compound; system; functional; remark; m*_opt (electrons) [m_e]; unscreened Drude plasma energy [eV]
In2O3 in the Ia-3 structure with 1.56% substitution of In by Nb (4.8×10²⁰ cm⁻³); ordered neutral dopants, site CN = 6 (O neighbors), undoped-host lattice (r2SCAN), site sym. 2, w/o SOC; TASK on r2SCAN geometries; the same calculation in HSE06 missed its lab check; 0.412; 1.79
antimony-doped diamond (Fd-3m, 3.12% of C sites substituted, 5.5×10²¹ cm⁻³); periodic charge-neutral doping, pristine r2SCAN lattice constants, SOC not included; TASK on r2SCAN geometries; the same calculation in HSE06 missed its lab check; 0.478; 4.00